DFT results

When perovskite SrZrO₃:Mg,La (1 Mg_Zr + 2 La_Sr per 8 f.u.) (most stable configuration found, fully relaxed, P1 symmetry, pseudocubic a ≤ b ≤ c) is calculated with PBEsol (remark: the same calculation in PBEsol on the r2SCAN+rVV10 structure missed its lab check), the optical dielectric constant along the a axis is 4.62, the ε^∞_bb is 4.69 and the ε^∞_cc is 4.68.
We ran PBEsol on r2SCAN+rVV10 geometries on perovskite-phase GdScO₃ ((111)-oriented film under -2% biaxial strain, space group P21/c, pseudocubic setting with a ≤ b ≤ c) (remark: this method missed its lab check) and found that its optical dielectric constant along the a axis is 4.67, its ε^∞_bb is 4.95 and its ε^∞_cc is 4.95.